DFT results

LiAl2TaN4 (space group Pmn2_1)
functional: r2SCAN
net moment: 0.00 μB/atom

Mg3PN (space group R-3c)
functional: r2SCAN
volume: 14.4 Å³/atom

SrSiO3 (space group P-1)
functional: HSE06
calculated band gap: 6.19 eV

CuAsSe (space group Pnma), (011) surface
functional: r2SCAN
surface energy: 0.40 J/m2

Ti2CH2 (space group P-3m1)
functional: r²SCAN+D4
shear modulus: 141 GPa
Young's modulus: 341 GPa

Cu9Al3Ge (space group P-42m)
functional: r2SCAN
mean ε2 of the transitions between bands from 800 to 2500 nm: 59.4
mean absorption of a small sphere in water from 700 to 1350 nm: 3.2 μm² per μm³
mean absorption of a small sphere in water from 400 to 700 nm: 12.9 μm² per μm³

BaSb2B2O7 (space group R32)
functional: DD-r²SCANH with spin-orbit coupling
excess of the least direct gap over the band gap by DD-r2SCANH: 0.44 eV

IrPSe (space group Pca21)
functional: HSE06
calculated band gap: 2.10 eV